Q: What does DFT (r2SCAN) give for tin silicide (Sn₄Si) [P4₁, No. 76]?
A: The net moment is 0.00 μB per atom.

Task: estimate the r2SCAN+rVV10 result for Sb₃Te₅ [I4/mmm, No. 139].
Answer: net moment 0.00 μB per atom